Calculated properties

[r²SCAN] GeO4Si in P2, no. 3, -0.5% uniaxial strain parallel to [001]: lowest optical phonon at the zone centre (negative if imaginary) = 65.33 cm⁻¹, mean electronic relative permittivity = 2.642, long-wavelength refractive index (mean over directions) = 1.625
[LDA] Ga2SSe in P-6m2, no. 187, ε_biax = -1.5% in the (0001) plane: lowest optical phonon at the zone centre (negative if imaginary) = 23.39 cm⁻¹
[PBE+D3(BJ)] In8S3Se3Te2 in P3m1, no. 156: lowest optical phonon at the zone centre (negative if imaginary) = 13.46 cm⁻¹
[r²SCAN] PbSe, two-dimensional crystal: lowest optical phonon at the zone centre (negative if imaginary) = 142.0 cm⁻¹
[SevenNet-l3i5 (machine-learned potential)] In8N7P in Cm, no. 8: lowest optical phonon at the zone centre (negative if imaginary) = 50.46 cm⁻¹
[r²SCAN] NiAl2 in P-3m1, +1.5% biaxial strain in the (0001) plane: lowest optical phonon at the zone centre (negative if imaginary) = 174.5 cm⁻¹
[PBEsol] CuGaS2 in P63/mmc: lowest optical phonon at the zone centre (negative if imaginary) = 22.37 cm⁻¹
[PBE+D3(BJ)] 1T-HfSe2 in P-3m1, no. 164, ε_biax = -1.5% in the (0001) plane: lowest optical phonon at the zone centre (negative if imaginary) = 97.45 cm⁻¹
[GFN1-xTB (tight binding)] GeSi in Pmma, no. 51, -2.4% uniaxial strain parallel to [001]: lowest optical phonon at the zone centre (negative if imaginary) = 78.47 cm⁻¹
[PET-OMat-S (machine-learned potential)] AgO6ScZr2 in I-42m, no. 121: lowest optical phonon at the zone centre (negative if imaginary) = -227.2 cm⁻¹
[PET-MAD-S 1.6 (machine-learned potential)] CoNiAs2 in P-3m1, -1.6% uniaxial strain along [11-20]: lowest optical phonon at the zone centre (negative if imaginary) = 121.1 cm⁻¹
[PET-OMat-S (machine-learned potential)] CuAu-I-type AsGa2Sb, (100) plane strained biaxially by +1.6%, remaining dimensions unchanged: lowest optical phonon at the zone centre (negative if imaginary) = 66.47 cm⁻¹
[EAM (force field)] NiPd in P63/mmc: lowest optical phonon at the zone centre (negative if imaginary) = 56.52 cm⁻¹
[r²SCAN] O4SiSn in Cmmm, no. 65: lowest optical phonon at the zone centre (negative if imaginary) = 150.2 cm⁻¹, mean electronic relative permittivity = 3.742, long-wavelength refractive index (mean over directions) = 1.935
[PBEsol] C4Hf3Ti in P4/mmm, no. 123: lowest optical phonon at the zone centre (negative if imaginary) = 111.6 cm⁻¹
[MACE-MPA-0 (machine-learned potential)] O6SrTaYZn in F-43m, no. 216: lowest optical phonon at the zone centre (negative if imaginary) = -290.5 cm⁻¹